Task: estimate the r2SCAN+rVV10 with HSE06 band edges result for Ir(001) on HfO2(100) (polar orthorhombic hafnia structure).
Answer: n-type barrier height 2.62 eV

Task: estimate the r2SCAN+rVV10 with HSE06 band edges result for the vanadium(110)/yttrium orthosilicate (−111) interface.
Answer: n-type barrier height 1.54 eV

Task: estimate the r2SCAN with HSE06 band edges result for indium phosphide (110) with a scandium monosilicide overlayer (remark: this method failed a lab check: a barrier's change between two contacts on one III–V crystal; this method failed a lab check: a barrier's change between two nitrides or other such compounds on Si or Ge).
Answer: n-type barrier height 0.292 eV and p-type barrier height 1.04 eV

Q: What does r2SCAN with HSE06 band edges give for cadmium selenide (0001) with a zinc overlayer (remark: this method failed a lab check: a barrier's change between two contacts on one III–V crystal; this method failed a lab check: a barrier's change between two nitrides or other such compounds on Si or Ge)?
A: The n-type barrier height is -0.0927 eV and the p-type barrier height is 1.51 eV.

Task: estimate the r2SCAN+rVV10 with HSE06 band edges result for a samarium(0001)/hexagonal gallium nitride (0001)A stack (remark: this method failed a lab check: a barrier's change between two metals on one substrate; 4f levels left out).
Answer: n-type barrier height 1.24 eV and p-type barrier height 1.95 eV

Q: What does r2SCAN with HSE06 band edges give for Ho on InAlP2(001) (remark: this method failed a lab check: a barrier's change between two contacts on one III–V crystal; this method failed a lab check: a barrier's change between two nitrides or other such compounds on Si or Ge; 4f levels left out)?
A: The n-type barrier height is 0.490 eV and the p-type barrier height is 1.74 eV.

Task: estimate the r2SCAN with HSE06 band edges result for Os on BeTe(110) (remark: this method failed a lab check: a barrier's change between two contacts on one III–V crystal; this method failed a lab check: a barrier's change between two nitrides or other such compounds on Si or Ge).
Answer: n-type barrier height 1.46 eV and p-type barrier height 0.949 eV

Q: What does r2SCAN+rVV10 with HSE06 band edges give for a copper(110)/zinc hexafluorostannate (01-12) stack, lattice match 2 (remark: this method failed a lab check: a barrier's change between two metals on one substrate)?
A: The n-type barrier height is 0.162 eV and the p-type barrier height is 6.16 eV.